HSE06 on r²SCAN geometries gives a Zn atom (bonded to 4 O; 3.82 Å from the defect) at interstitial H (charge -1; as H on metal; nearest metals Zn at 1.6 Å, Zn at 1.6 Å, Zn at 2.8 Å, Zn at 2.9 Å and Zn at 3.2 Å) in a-Ga-Zn-O (cation ratio Ga:Zn = 1:5) (remark: such values missed their lab check; a learned potential made the glass; usually not the lowest form at this charge; includes a lasting rearrangement of the glass) a ⁶⁷Zn C_Q of 19.1 MHz.